Calculated properties

Calculations on MgFeCrO4 (P4122, tetragonal) (at T = 300 K) with r2SCAN+U yield an ω at 50% κph accumulation of 89 cm^-1 and an ω at 90% κph accumulation of 173 cm^-1. Calculations on CdGaSbTe (R3m) with HSE06 yield an ε∞ of 10.8, a real part of the refractive index of 3.28, a double refraction of 0.144, a normal-incidence reflectivity from ε∞ of 0.284 and an electronic polarizability of 22.9 Å³ per formula unit.